Computed values

With r²SCAN, we obtain for Li3VO4 (Pmn21) a largest coupling of a longitudinal thickness vibration of 7.2 %, a largest longitudinal piezoelectric strain coefficient of 10.8 pC/N, a largest longitudinal piezoelectric stress coefficient of 0.71 C/m², a largest transverse coefficient e31,f of a clamped film of 0.64 C/m², a largest longitudinal piezoelectric voltage coefficient of 144.3 mV m/N and a largest harvesting figure e31,f²/ε of 5.9 GPa.
With r²SCAN, we obtain for Na4Al3Si3O12I (P-43n) a largest coupling of a longitudinal thickness vibration of 2.1 %, a largest longitudinal piezoelectric strain coefficient of 4.6 pC/N, a largest longitudinal piezoelectric stress coefficient of 0.33 C/m², a largest transverse coefficient e31,f of a clamped film of 0.29 C/m², a largest longitudinal piezoelectric voltage coefficient of 95.2 mV m/N and a largest harvesting figure e31,f²/ε of 1.8 GPa.
With r²SCAN, we obtain for cubic CaHF (F-43m) a largest coupling of a longitudinal thickness vibration of 0.3 %, a largest longitudinal piezoelectric strain coefficient of 2.2 pC/N, a largest longitudinal piezoelectric stress coefficient of 0.15 C/m², a largest transverse coefficient e31,f of a clamped film of 0.16 C/m², a largest longitudinal piezoelectric voltage coefficient of 29.7 mV m/N and a largest harvesting figure e31,f²/ε of 0.3 GPa.
With r²SCAN, we obtain for rhombohedral ZnNaF3 (R3c) a largest coupling of a longitudinal thickness vibration of 2.7 %, a largest longitudinal piezoelectric strain coefficient of 10.3 pC/N, a largest longitudinal piezoelectric stress coefficient of 0.48 C/m², a largest transverse coefficient e31,f of a clamped film of 0.56 C/m², a largest longitudinal piezoelectric voltage coefficient of 114.8 mV m/N and a largest harvesting figure e31,f²/ε of 3.8 GPa.
With r²SCAN, we obtain for wurtzite LiF (P6_3mc) a largest coupling of a longitudinal thickness vibration of 24.9 %, a largest longitudinal piezoelectric strain coefficient of 31.2 pC/N, a largest longitudinal piezoelectric stress coefficient of 0.98 C/m², a largest longitudinal piezoelectric voltage coefficient of 376.6 mV m/N, a hydrostatic piezoelectric coefficient of 4.7 pC/N and a largest piezoelectric shear coefficient of 36.3 pC/N.
With r²SCAN, we obtain for Ba2O(O2) (P4mm) a largest coupling of a longitudinal thickness vibration of 0.1 %, a largest longitudinal piezoelectric stress coefficient of 0.10 C/m², a largest transverse coefficient e31,f of a clamped film of 0.17 C/m², a largest harvesting figure e31,f²/ε of 0.4 GPa, a hydrostatic piezoelectric coefficient of 2.1 pC/N and a least principal strain coefficient in a field along the polar axis of 0.1 pC/N.
Calculations on triclinic K2NbO4H (P1) with r²SCAN yield a largest coupling of a longitudinal thickness vibration of 46.3 %, a largest longitudinal piezoelectric stress coefficient of 5.81 C/m², a largest transverse coefficient e31,f of a clamped film of 5.25 C/m², a largest harvesting figure e31,f²/ε of 37.1 GPa, a hydrostatic piezoelectric coefficient of 40.2 pC/N and a largest coupling of a shear thickness vibration of 32.3 %.
With r²SCAN, we obtain for KLi2NbS4 (I-42m) a largest coupling of a longitudinal thickness vibration of 1.1 %, a largest longitudinal piezoelectric strain coefficient of 7.5 pC/N, a largest longitudinal piezoelectric stress coefficient of 0.19 C/m², a largest transverse coefficient e31,f of a clamped film of 0.33 C/m², a largest longitudinal piezoelectric voltage coefficient of 95.0 mV m/N and a largest harvesting figure e31,f²/ε of 1.2 GPa.
With r²SCAN, we obtain for tetragonal VNbO5 (P4) a largest coupling of a longitudinal thickness vibration of 41.2 %, a largest longitudinal piezoelectric strain coefficient of 22.9 pC/N, a largest longitudinal piezoelectric stress coefficient of 2.21 C/m², a largest transverse coefficient e31,f of a clamped film of 0.56 C/m², a largest longitudinal piezoelectric voltage coefficient of 190.2 mV m/N and a hydrostatic piezoelectric coefficient of 15.5 pC/N.
With r²SCAN, we obtain for monoclinic Li3NaCsCl5 (Pm) a largest coupling of a longitudinal thickness vibration of 29.4 %, a largest longitudinal piezoelectric stress coefficient of 0.68 C/m², a largest transverse coefficient e31,f of a clamped film of 0.95 C/m², a largest harvesting figure e31,f²/ε of 9.7 GPa and a largest coupling of a shear thickness vibration of 45.6 %.
Calculations on hexagonal SnCuLa3S7 (P6_3) with r²SCAN yield a largest coupling of a longitudinal thickness vibration of 18.1 %, a largest longitudinal piezoelectric strain coefficient of 66.0 pC/N, a largest longitudinal piezoelectric stress coefficient of 1.49 C/m², a largest transverse coefficient e31,f of a clamped film of 1.66 C/m², a largest longitudinal piezoelectric voltage coefficient of 229.1 mV m/N and a largest harvesting figure e31,f²/ε of 12.8 GPa.
Calculations on rhombohedral TiBeO3 (R3c) with r²SCAN yield a largest coupling of a longitudinal thickness vibration of 19.6 %, a largest longitudinal piezoelectric strain coefficient of 28.9 pC/N, a largest longitudinal piezoelectric stress coefficient of 8.41 C/m², a largest transverse coefficient e31,f of a clamped film of 3.62 C/m², a largest longitudinal piezoelectric voltage coefficient of 22.8 mV m/N and a largest harvesting figure e31,f²/ε of 9.3 GPa.